Simulation summary

Within r2SCAN+rVV10, BaSrAu (I4mm) is found to have a magnitude of the Sr quadrupole coupling constant of 11.8 MHz and a max. NQR freq. (Sr) of 1.96 MHz.
Within r2SCAN+rVV10, K3 Pu3 Sb1 Se8 (R$\bar{3}$m) is found to have a D(E$_F$) of 0.68 per eV per atom.
Within r2SCAN, Cr1 Ir9 W2 (P4/mmm) is found to have an absolute value of the spin moment μ$_S$ at the Cr site (SOC included) of 2.87 μB and a net spin magnetisation including spin-orbit coupling of 2.71 μB per formula unit.
Within r2SCAN+rVV10, Mn2 Na2 Se6 U1 (C2/m) is found to have a manganese 3d occupation number per atom of 5.3, a band center ε_3d − E$_F$ of occupied Mn states of -3.34 eV, a uranium 6d occupation number per atom of 2.6, a uranium 5f occupation number per atom of 2.9, a band center ε_5f − E$_F$ of occupied U states of -1.19 eV and a selenium 4p occupation number per atom of 4.7.
Ag2 Ba4 O1 (I4/mmm) was studied in r2SCAN, where its D(E$_F$) equals 0.75 per eV per atom.
The 193Ir Mössbauer resonance in Ir1 La4 Se3 (Cmmm) was studied in r2SCAN+rVV10, where its δ$_{IS}$ (Ir, rel. to Ir metal) equals 3.60 mm/s.
Ir4 Nb3 V1 (P2/m) was studied in r2SCAN, where its ρλ along the worst axis equals 11.4 ×10⁻¹⁶ Ω m² and its spin polarization of the current equals -3 %.
Within r2SCAN, Cs3Ca4F12 (Im-3m) is found to have a 3d-projected local density of states at the Fermi level per eV per calcium atom of 0.012 and a 2p-projected local density of states at the Fermi level per eV per fluorine atom of 1.34.